Calculated properties

compound & space group & case & method & E$_{vac}$ − E$_F$ [eV] \\
\hline
ZrAuCu & P-6m2 & (11-20) surface, 8.9 Å film & DFT-HSE06 & 4.22 \\
orthorhombic MoRuAl$_4$(0 1 0) surface & Cmmm, no. 65 & film 4.2 angstroms in thickness & vdW-DF-cx & 3.24 \\